Simulation summary

At the r2SCAN+rVV10 level, the V_S + 2F defect close to the a-Al2O3/1L-MoS2 interface (1.5 Å from interface 1, on the MoS2 monolayer side) (remark: one site in one model; one charge is only metastable; includes a wider rearrangement of the stack; an unsure charge correction; its depth differs with its charge; the same calculation in HSE06 missed its lab check) shows a transition level above valence band of monolayer MoS2 (-1/-2) of 1.78 eV.
At the HISS level, S_O near the amorphous HfO2/MoS2 monolayer heterointerface (0.9 Å from interface 2 in a-HfO2, coordinated by 3 Hf) (remark: one site in one model; one charge is only metastable; a nearby site is lower; a lower state of another sort isn't counted; includes a wider rearrangement of the stack; the same calculation in HSE06 missed its lab check) shows a transition level above valence band of monolayer MoS2 (+2/+1) of 2.28 eV.